{"formula": "indium gallium zinc oxide (InGaZnO4)", "sg": "No. 10", "case": "V_In-W_In complex, Ga and Zn ordered in rows, charge -1, spin 1/2, on the In site with 6 O at a mean 2.19 Å and the In site with 6 O at a mean 2.19 Å, about C1 symmetry, nucleus: W with 6 O at 1.81 to 2.16 Å, part of the defect and with the most spin", "xc": "PBEsol on HSE06 geometries", "remark": "transition-metal guests' couplings missed their lab check; sensitive to the k-mesh; much of the isotropic part may be the PAW potential's error; the PAW potential made test molecules' isotropic parts too large; the orbital term is left out, and may be large; the isotropic part lacks core polarization", "isotropic hyperfine parameter a for ¹⁸³W [MHz]": -41.3}